crystal  system  theory  remark  Zr 3d5/2 chemical shift referenced to the substrate's own Zr 3d5/2 line [eV]
monoclinic ZrO2(-111) hydroxylated to 4.5 bridged OH groups/nm²  surface Zr atom (bonded to 6 O, and to I of the adsorbate; 1.5 Å below the adsorbate-free surface's top heavy atom; one of 2 alike) beside intact adsorbed HfI4, surface coverage 0.75 nm⁻²  HSE06 ΔSCF on r²SCAN+rVV10 geometries  its lab check passed, but had no case like this; a bond of the surface opens; less sure for a transition metal in a compound  0.09